formula; system; theory; remark; result
gas-phase dissociative ionization e⁻ + SiCl3(NHMe) → SiCl3 + NHMe⁺ (rearranged) + 2 e⁻; -; CCSD(T)//ωB97X-D3(BJ); not checked against measurements; thermodynamic threshold energy at 0 K 10.46 eV
Pca2_1 HfO2 (101) slab in vacuum (12 cation layers); c as the polar axis, uptake of 3 H2O per surface plus transfer of 1 H⁺ from the positive to the negative surface, cell area 36 Å²; r2SCAN+rVV10; not checked against measurements; "cation layer 1–2 spacing (numbering from the +P face) 1.694 Å; cation layer 2–3 spacing (numbering from the +P face) 1.859 Å; cation layer 3–4 spacing (numbering from the +P face) 1.813 Å; cation layer 4–5 spacing (numbering from the +P face) 1.802 Å; cation layer 5–6 spacing (numbering from the +P face) 1.815 Å; cation layer 6–7 spacing (numbering from the +P face) 1.811 Å"
rutile germanium(IV) oxide; Ge-site Hf, most stable configuration of each charge state; DD-r2SCAN; not checked against measurements; "minimum principal component of the elastic dipole tensor for q = 0 (positive = expansive) 12.3 eV; median of the three elastic dipole tensor eigenvalues for the defect with charge 0 (positive when the crystal tends to expand) 20.3 eV; maximum eigenvalue of the elastic dipole tensor Pij for q = 0 (positive = expansive) 23.9 eV"
adsorbate-free Mo (110) facet; "surface Mo atom (bonded to 10 Mo, and to C and Al of the adsorbate; 0.1 Å above the adsorbate-free surface's top heavy atom) beside reacted AlEt3 (split into C4H10Al (on Mo) and C2H5 (on Mo)), areal coverage of 0.89 per square nanometer"; r2SCAN on r2SCAN+rVV10 geometries; other products may be lower; "ground-state partial charge on Mo from Bader analysis 0.08 e; Bader charge on Mo in the core-hole state, including the charge of the hole -0.39 e"
pair of neutral Sn and Bi atoms in vacuum; lowest-energy state found, with respect to the isolated atoms; scalar-relativistic LDA; not checked against measurements; "interatomic potential at 0.9 Å 569.7 eV; interatomic potential at 1 Å 360.5 eV; interatomic potential at 1.1 Å 229.2 eV"
bare (10-10) β-Si3N4; "surface N atom (bonded to 3 Si, and to Hf of the adsorbate; 0.3 Å below the adsorbate-free surface's top heavy atom) beside reacted HfCl4 (split into Cl2Hf (on N and Si) and 2 × Cl (on Si)), areal coverage of 0.76 per square nanometer"; HSE06 ΔSCF on r2SCAN+rVV10 geometries; "its lab check passed, but had no case like this; other products may be lower"; "EB(N 1s) (adsorbate-free surface E_vac = 0, calibrated to one experimental line) 404.65 eV; binding energy offset of the nitrogen 1s photoemission peak from the substrate's own peak 1.07 eV"
amorphous oxide with a metal composition of In:Ga:Zn = 1:1:2; "O atom (bonded to 1 Ga and 3 Zn; 2.77 Å from the defect) at interstitial H (charge +1; as a hydroxyl; nearest metals Ga at 2.4 Å, Zn at 2.5 Å, Zn at 2.6 Å, Zn at 2.8 Å and Ga at 2.9 Å)"; HSE06 on r2SCAN geometries; "such values missed their lab check; a learned potential made the glass"; oxygen-17 quadrupolar coupling C_Q -3.24 MHz
Cu2O(100) with 5.6 bridging OH per nm² (a model of copper's native oxide), carrying the product of O-H* + MoCl5 → O-MoCl4* + HCl; H2 adsorbed, supercell area of 1.43 nm²; rev-vdW-DF2//r2SCAN+rVV10; not checked against measurements; adsorption energy for molecular (undissociated) adsorption, negative if favourable -0.03 eV